Calculated properties

HSE06//r2SCAN+rVV10 run on Si(111), with one OH on each top Si atom, after replacing 2.6 OH per nm² by Cl, 1.15 nm² cell (remark: r2SCAN+rVV10 missed its lab check on level shifts) finished: vacuum level shift relative to the unmodified surface, referenced to the electrostatic potential deep in the slab = 0.67 eV
rev-vdW-DF2//r2SCAN+rVV10 run on initially bare 4H-SiC(11-20) slab + 14.9 F nm⁻², 1.07 nm² cell (remark: a rebuilt layer, which a real surface needn't reach; r2SCAN+rVV10 missed its lab check on level shifts) finished: vacuum level shift relative to the unmodified surface, referenced to the electrostatic potential deep in the slab = 1.88 eV